zinc blende aluminum monophosphide [F$\bar{4}$3m, #216], Ba at the Al position (Ba$_{Al}$) / r²SCAN / d$_{min}$(Ba–P), q = -1: 2.82 angstrom / off-center distance of the Ba dopant, charge state -1: 0.66 angstrom